DFT results

Task: estimate the r2SCAN result for Y5Mg4In (P4/mmm).
Answer: electrons per atom (filled shells, Y 4d) 2.4, band centre from the Fermi level (filled shells, Y 4d) -1.16 eV, electrons per atom (filled shells, In 5s) 1.2, band centre from the Fermi level (filled shells, In 5s) -5.69 eV, electrons per atom (filled shells, In 5p) 2.5 and band centre from the Fermi level (filled shells, In 5p) -1.88 eV

Task: estimate the r2SCAN result for RbMoO2(AsO4) (Fddd).
Answer: electrons per atom (filled shells, As 4p) 1.2, band centre from the valence band top (filled shells, As 4p) -4.54 eV, electrons per atom (filled shells, O 2p) 4.8 and band centre from the valence band top (filled shells, O 2p) -2.12 eV

Task: estimate the r2SCAN+rVV10 result for C6H16Cl2N2O3 (P21).
Answer: electrons per atom (filled shells, C 2p) 2.7, band centre from the valence band top (filled shells, C 2p) -5.19 eV, electrons per atom (filled shells, H 1s) 0.6, band centre from the valence band top (filled shells, H 1s) -5.78 eV, electrons per atom (filled shells, O 2p) 4.7 and band centre from the valence band top (filled shells, O 2p) -3.59 eV

Task: estimate the r2SCAN result for Ir2HfAl (P4/mmm).
Answer: electrons per atom (filled shells, Ir 5d) 8.0, band centre from the Fermi level (filled shells, Ir 5d) -3.65 eV, electrons per atom (filled shells, Hf 5d) 3.0, band centre from the Fermi level (filled shells, Hf 5d) -4.23 eV, electrons per atom (filled shells, Al 3p) 2.3 and band centre from the Fermi level (filled shells, Al 3p) -4.56 eV

Task: estimate the r2SCAN result for tetragonal ScCo2B2 (I4/mmm).
Answer: electrons per atom (filled shells, Sc 3d) 1.8, band centre from the Fermi level (filled shells, Sc 3d) -2.86 eV, electrons per atom (filled shells, Co 3d) 7.8, band centre from the Fermi level (filled shells, Co 3d) -2.19 eV, electrons per atom (filled shells, B 2p) 2.7 and band centre from the Fermi level (filled shells, B 2p) -3.63 eV

Q: What does r2SCAN give for orthorhombic VRhIr2 (Ama2)?
A: The electrons per atom (filled shells, V 3d) is 3.8, the band centre from the Fermi level (filled shells, V 3d) is -2.41 eV, the electrons per atom (filled shells, Rh 4d) is 8.2, the band centre from the Fermi level (filled shells, Rh 4d) is -3.37 eV, the electrons per atom (filled shells, Ir 5d) is 7.8 and the band centre from the Fermi level (filled shells, Ir 5d) is -3.78 eV.

Q: What does r2SCAN give for monoclinic Mg2Ag8Ga (C2/m)?
A: The electrons per atom (filled shells, Ag 4d) is 9.9, the band centre from the Fermi level (filled shells, Ag 4d) is -5.10 eV, the electrons per atom (filled shells, Ga 4s) is 1.6, the band centre from the Fermi level (filled shells, Ga 4s) is -6.23 eV, the electrons per atom (filled shells, Ga 4p) is 2.7 and the band centre from the Fermi level (filled shells, Ga 4p) is -3.24 eV.

Task: estimate the r2SCAN result for MoB-type tungsten monoboride.
Answer: electrons per atom (filled shells, W 5d) 4.9, band centre from the Fermi level (filled shells, W 5d) -4.41 eV, electrons per atom (filled shells, B 2p) 2.5 and band centre from the Fermi level (filled shells, B 2p) -6.23 eV